In3AsSb2 (Imm2), (010) surface, 20.3 Å film | PBEsol | electron affinity (EA) 4.5 eV
NbW2MoSi8 (P2/m, no. 10), neutral vacancy on the tungsten sublattice (V_W) (site 1 of 2), pure-element reservoirs, 24-atom supercell | LDA | E_form 3.7 eV
HfNiSi2 (100) surface (Pmn2_1, no. 31), 5.7 Å thick | r2SCAN | average DOS within approximately ±0.2 eV of the Fermi level 0.584 states/eV per atom
HfTaN2 (P-6m2, no. 187) | PBE | cell volume per atom 11 Å³/atom
ordered W0.5Mo0.5S1.5Te0.5 (Imm2, no. 44), neutral tungsten on the molybdenum site (W_Mo) (site 2 of 2), pure-element reservoirs, 24-atom supercell | PBEsol (remark: doubtful: it includes the strain energy of another functional's geometry) | E_form 0.0 eV
Na14Mn2O9 (P-3, no. 147), neutral vacancy on the sodium sublattice (V_Na) (site 1 of 3), pure-element reservoirs, 25-atom supercell | PBEsol | E_form 0.2 eV
TiTaRu2 (P4/mmm, no. 123), neutral tantalum on the ruthenium site (Ta_Ru), pure-element reservoirs, 32-atom supercell | MACE-MPA-0 (machine-learned potential) | E_form 0.9 eV
rock-salt YSb (Fm-3m), La substituting for Y, 1 in 16 | PBE | average DOS within approximately ±0.4 eV of the Fermi level 0.159 states/eV per atom
In2AlGaO6 (R3) | PBE+D3(BJ) | theoretical bandgap 1.9 eV
LaYNb2O8 (C2, no. 5), titanium atom occupying a niobium lattice site (Ti_Nb) (site 2 of 2), 1 out of 4 | PBEsol | total spin magnetic moment of the cell 0.926 μB | highest spin magnetic moment among all atomic sites 0.118 μB
Hg2In (100) surface (I4/mmm, no. 139), 3.7 Å thick | PBEsol | work function 4.0 eV
ordered Sn0.125Ge0.875Se0.625Te0.25S0.125 (Pm, no. 6) | rev-vdW-DF2 | cell volume per atom 25 Å³/atom